pyrite-type MgSe2 (space group Pa-3)
functional: rev-vdW-DF2
shear modulus (Hill average): 31.16 GPa
Young's modulus (Hill average): 78.25 GPa
elastic constant C11: 96.32 GPa
elastic constant C12: 31.92 GPa
elastic constant C44: 30.49 GPa

trigonal Mo3CrAl2C2 (space group P3m1)
functional: SevenNet-0 (machine-learned potential)
shear modulus (Hill average): 48.87 GPa
Young's modulus (Hill average): 133.4 GPa
elastic constant C11: 235.5 GPa
elastic constant C12: 114.3 GPa
elastic constant C13: 132.3 GPa
elastic constant C33: 264.2 GPa

orthorhombic LaPdGa2 (space group Cmcm)
functional: PET-MAD-S 1.6 (machine-learned potential)
shear modulus (Hill average): 19.42 GPa
Young's modulus (Hill average): 53.38 GPa
Poisson's ratio (Hill average): 0.374
longitudinal speed of sound in a polycrystal: 3.597 km/s
transverse speed of sound in a polycrystal: 1.612 km/s
elastic Debye temperature: 195.1 K

monoclinic Cu4AgSn (space group C2/m)
functional: PET-MAD-S 1.6 (machine-learned potential)
remark: doubtful: it relaxed to a cell whose proportions differ from the given one's by over 8%
shear modulus (Hill average): 35.84 GPa
Young's modulus (Hill average): 97.22 GPa
Poisson's ratio (Hill average): 0.356
longitudinal speed of sound in a polycrystal: 4.135 km/s
transverse speed of sound in a polycrystal: 1.954 km/s
elastic Debye temperature: 270.5 K

LaSm5IrSe2 (space group Amm2)
functional: MACE-MPA-0 (machine-learned potential)
shear modulus (Hill average): 22.94 GPa
Young's modulus (Hill average): 61.12 GPa
Poisson's ratio (Hill average): 0.332
longitudinal speed of sound in a polycrystal: 3.256 km/s
transverse speed of sound in a polycrystal: 1.633 km/s
elastic Debye temperature: 182.7 K

Ba3SrAu2O (space group P1)
functional: MACE-MPA-0 (machine-learned potential)
shear modulus (Hill average): 11.76 GPa
Young's modulus (Hill average): 30.97 GPa
highest zone-centre vibration of the computed cell: 297.3 cm⁻¹
energy relative to the Immm order: 20.09 meV/atom
Poisson's ratio (Hill average): 0.317
longitudinal speed of sound in a polycrystal: 2.617 km/s

tetragonal Sc4FeZn3 (space group P4/mmm)
functional: PET-OMat-S (machine-learned potential)
shear modulus (Hill average): 37.36 GPa
Young's modulus (Hill average): 96.31 GPa
elastic constant C11: 119.8 GPa
elastic constant C12: 48.24 GPa
elastic constant C13: 62.77 GPa
elastic constant C33: 97.84 GPa

Pd5Ag4 (space group I4/mmm)
functional: EAM (force field)
shear modulus (Hill average): 39.21 GPa
Young's modulus (Hill average): 108.0 GPa
elastic constant C11: 208.8 GPa
elastic constant C12: 94.56 GPa
elastic constant C13: 132.8 GPa
elastic constant C33: 178.9 GPa

monoclinic LaRuGeSi (space group P2_1/m)
functional: MACE-MPA-0 (machine-learned potential)
shear modulus (Hill average): 55.80 GPa
Young's modulus (Hill average): 143.2 GPa
Poisson's ratio (Hill average): 0.283
longitudinal speed of sound in a polycrystal: 5.079 km/s
transverse speed of sound in a polycrystal: 2.793 km/s
elastic Debye temperature: 342.8 K

tetragonal Ti5ZnGa2 (space group I4/mmm)
functional: SevenNet-0 (machine-learned potential)
shear modulus (Hill average): 20.44 GPa
Young's modulus (Hill average): 57.94 GPa
elastic constant C11: 136.4 GPa
elastic constant C12: 97.49 GPa
elastic constant C13: 110.1 GPa
elastic constant C33: 147.6 GPa

orthorhombic Au3Cu (space group Pmmn)
functional: MACE-MPA-0 (machine-learned potential)
shear modulus (Hill average): 22.18 GPa
Young's modulus (Hill average): 63.14 GPa
energy relative to the Pm-3m structure: 6.92 meV/atom
Poisson's ratio (Hill average): 0.423
longitudinal speed of sound in a polycrystal: 3.211 km/s
transverse speed of sound in a polycrystal: 1.170 km/s

monoclinic Zr2GaSe4 (space group P2/m)
functional: MACE-MPA-0 (machine-learned potential)
shear modulus (Hill average): 19.23 GPa
Young's modulus (Hill average): 44.15 GPa
Poisson's ratio (Hill average): 0.148
longitudinal speed of sound in a polycrystal: 2.996 km/s
transverse speed of sound in a polycrystal: 1.926 km/s
elastic Debye temperature: 212.6 K

Ti2MoAl3 (space group Cmmm)
functional: EAM (force field)
shear modulus (Hill average): 19.91 GPa
Young's modulus (Hill average): 54.07 GPa
Poisson's ratio (Hill average): 0.358
longitudinal speed of sound in a polycrystal: 4.562 km/s
transverse speed of sound in a polycrystal: 2.146 km/s
elastic Debye temperature: 277.2 K

orthorhombic Na3NpO4 (space group Fmmm)
functional: PBEsol
shear modulus (Hill average): 45.91 GPa
Young's modulus (Hill average): 112.9 GPa
largest spin moment on one atom: 1.667 μB
Poisson's ratio (Hill average): 0.230
longitudinal speed of sound in a polycrystal: 4.729 km/s
transverse speed of sound in a polycrystal: 2.800 km/s

IrRh6In (space group P4/mmm)
functional: PET-OMAD-S (machine-learned potential)
shear modulus (Hill average): 131.2 GPa
Young's modulus (Hill average): 336.0 GPa
elastic constant C11: 412.1 GPa
elastic constant C12: 183.6 GPa
elastic constant C13: 184.0 GPa
elastic constant C33: 372.9 GPa

CsVN2 (space group Fd-3m)
functional: SG4
shear modulus (Hill average): 45.16 GPa
Young's modulus (Hill average): 119.4 GPa
elastic constant C11: 152.4 GPa
elastic constant C12: 91.57 GPa
elastic constant C44: 58.87 GPa